r²SCAN run on Y6Se2S3 (C2/m), spin-orbit: if heavy finished: lowest principal value of ρ_e-ph at 300 K from r2SCAN with any correction for spin-orbit interaction = 43.00 uOhm cm, maximum-to-minimum directional resistivity ratio from r2SCAN with any spin-orbit coupling correction = 2.06, r2SCAN Ziman electron-phonon resistivity at 77 K, SOC-corrected where applicable = 8.70 uOhm cm, temperature coefficient of the phonon-limited resistivity at 300 K = 0.360 % per K, Drude relaxation time at 300 K (r2SCAN, with any spin-orbit correction) = 11.4 fs, plasma frequency (r2SCAN, with any SOC correction) = 2.87 eV
anisotropic Eliashberg theory in r2SCAN run on Dy2Ni2Cd3 (Cmmm) finished: anisotropic Migdal–Eliashberg critical temperature T_c (r²SCAN, SOC-corrected where applicable) = 0.2 K
r²SCAN run on Ga5Sc3O12 (Ia-3d) finished: electron density-of-states effective mass = 0.77 m0, density of states effective mass of holes m_dh = 8.25 m0, minimum energy separation to the next conduction band for states near the CBM = 0.16 eV, electron effective mass in the lightest direction = 0.89 m0, m*_e along the heaviest axis = 0.89 m0, abs(E_c↑ − E_c↓) = 0.00 eV
r²SCAN run on NbAlSr2O6 (Fm-3m) finished: incompressibility = 185 GPa
AMSET, without screening, in r2SCAN with spin-orbit coupling run on Mg2BaO3 (Immm), temperature: 900, carriers: electrons, doping: 19 finished: μ_e (AMSET, 900 K) = 4 cm² V⁻¹ s⁻¹, S (AMSET, n_e = 10¹⁹ cm⁻³, T = 900 K) = -370 μV K⁻¹, AMSET power factor at 900 K and optimal electron doping = 2.6 μW/(cm K²)
r2SCAN+rVV10 run on K3SiTe3 (C2/m), (110) surface plane finished: surface energy per unit area = 0.31 J/m2
r²SCAN run on Co3Ta (R-3m), (0001) surface plane finished: surface energy per unit area = 2.51 J/m2
r²SCAN run on InScTe2 (R-3m) finished: net magnetization = 0.00 μ_B/atom
r²SCAN run on Ti3N (P6_3/mmc) finished: V/N = 13.6 Å³ per atom
HSE run on LaLiSe2 (R-3m) finished: theoretical energy gap = 2.44 eV
r²SCAN run on Pt5Lu (Cmmm) finished: intrinsic coherence length ξ_0 from r²SCAN = 481 nm, λ_L (clean limit, r2SCAN) = 52 nm, electron–phonon coupling constant times mean square phonon energy = 73.3 meV², logarithmic average phonon frequency ω_log in r2SCAN = 11.1 meV
r²SCAN run on KLiSn (I4/mmm) finished: formation enthalpy = -0.35 eV/atom
r²SCAN run on CaAgAs (P-62m) finished: light transmittance τ_v of a layer of thickness 10 nm under daylight illumination = 34 %, LSPR quality factor −ε′/ε″ (λ = 300 nm) = 0.0369, R at 300 nm = 46 %, polarization contrast in reflectance at 300 nm = 8 points
r2SCAN, with independent particles run on CuPdLa2 (Amm2) finished: optical constant k of the film at 193 nm = 1.68, Re(ñ) of the film at 193 nm = 1.03
r²SCAN run on MgRuF6 (R-3) finished: formation enthalpy = -2.68 eV/atom
derived from AMSET without the carriers' screening of phonons (r2SCAN's bands fitted to HSE06's, with spin-orbit coupling), and from the phonons' Boltzmann equation (r2SCAN+rVV10) run on ZnMgTeSe (R3m) finished: dimensionless figure of merit at 900 K, optimized over hole concentration, with the phonon thermal conductivity scaled from 300 K = 0.153
r²SCAN run on MnP-type PtGe (Pnma) finished: incompressibility = 160 GPa
HSE run on MgP4 (P2_1/c) finished: theoretical energy gap = 1.16 eV
HSE run on SnTb2Se4 (P2/m) finished: V/N = 29.3 Å³ per atom
r2SCAN+rVV10 run on V8O (P-1) finished: shear modulus = 69 GPa, elastic modulus (E) = 188 GPa
r²SCAN run on beta-BeO2H2, (012) surface plane finished: surface energy per unit area = 0.75 J/m2
r²SCAN run on Mg3MnNi8 (R3m) finished: formation enthalpy = -0.16 eV/atom
r2SCAN+rVV10 run on CdHg4As2I4 (P2_1) finished: net magnetization = 0.00 μ_B/atom
r²SCAN run on V3KO7 (C2/m) (remark: the magnetic order is undecided) finished: maximum atomic magnetic moment μ_max = 0.65 Bohr magnetons, spontaneous magnetization = 0.16 T, energy by which FM order is favored over the best competing order = 0.0 meV per magnetic atom
Meep, on r2SCAN run on Ni4La3As4 (Immm) finished: dense L/S contrast of the mask = 94.7 %, mask ΔBF between two pitches = 6.4 nm
r²SCAN run on PrP5 (P2_1/m) finished: EPC constant λ at an n-type doping level of 0.1 electrons/atom (r2SCAN) = 0.38, r2SCAN logarithmically averaged phonon energy ħω_log with 0.1 added electrons per atom = 20.2 meV, r2SCAN superconducting transition temperature from anisotropic theory with 0.1 added electrons per atom = 0.6 K, r2SCAN superconducting transition temperature at a doping of 0.1 electrons per atom = 0.6 K
r²SCAN run on NbAs (I4_1md), (110) surface plane finished: WF = 3.97 eV
r²SCAN run on VMgCuO4 (Cmcm) finished: calculated density = 4.39 g/cm³, decomposition energy ΔE_d (compound minus competing phases) = 19 meV/atom, atomization energy per atom = 5.37 eV/atom
r2SCAN+rVV10 run on Pd25Ge9 (P-3) finished: net magnetization = 0.00 μ_B/atom
r²SCAN run on AgZn2O4B (P2_1/c) finished: incompressibility = 86 GPa
HSE run on ZnHgMg2S4 (I-42m), temperature: 300 finished: κ_L,c (300 K, BTE, HSE06) = 3.70 W/m-K
r²SCAN run on Fe4ScSi2 (Pnnm), (120) surface plane finished: surface energy per unit area = 2.16 J/m2